Simulation summary

## hexagonal Pb6Se5Te (P-6m2)
PBEsol results
frequency of the lowest Γ-point optical mode (negative values denote imaginary frequencies): 17.65 cm^-1